| crystal | case | theory | remark | result |
|---|---|---|---|---|
| interfacial tin impurity on silicon lattice sites, CoSi₂(001) on Si(001), sevenfold interface | 1.69×10¹⁴ atoms/cm² | HSE06 | the contact is strongly strained; a lone dopant may differ; an idealized interface; the same calculation in r2SCAN failed its lab check | dopant segregation energy (interface minus Si bulk) -0.23 eV; energy to transfer the dopant from the CoSi₂ interior to the interface -1.02 eV; E(impurity in CoSi₂) − E(impurity in Si) 0.78 eV |
| Ni4B3 on GaAs(001) | - | r²SCAN with HSE06 band edges | this method failed its lab check | n-type barrier height 0.62 eV; p-type barrier height 0.61 eV |